First-principles data

[r²SCAN+rVV10] C8H16Cl2S2Se in C2/c: effective mass of electrons = 1.80 mₑ
[r²SCAN+rVV10] Zn(NH3)2(NH2)Br in P21/c: effective mass of electrons = 0.41 mₑ
[r²SCAN+U] Sr4MnRuO8 in Cmmm: effective mass of electrons = 6.50 mₑ
[r2SCAN] CuScOSe in P2221: effective mass of electrons = 1.10 mₑ
[r²SCAN+U] Na6VF8 in Fm-3m: effective mass of electrons = 0.59 mₑ
[r2SCAN] KNaZnO2 in C2/c: effective mass of electrons = 0.38 mₑ
[r2SCAN] GdHS in P63/mmc: effective mass of electrons = 0.56 mₑ
[r²SCAN+U+rVV10] Rb3VCl7 in P4/mbm: effective mass of electrons = 1.90 mₑ